Compound & Method & Remark & Valence offset (film less substrate) [eV] & Conduction offset (film less substrate) [eV] \\
\hline
half-Heusler HoNiSb(110)/tetragonal CuInSe2(101) interface & r²SCAN+rVV10 with HSE06 band edges & 4f levels left out & 0.787 & 0.459 \\